| Formula | Space group | System | Method | γ_surf [J m-2] |
|---|---|---|---|---|
| PbY2O5 | Pnma | (031) surface | r2SCAN meta-GGA | 0.78 |